Computed values

O2 adsorbed on bare Rh(111), coverage 1.01 per nm², intact / rev-vdW-DF2 / d_min(O_ads-Rh_surf): 1.97 Å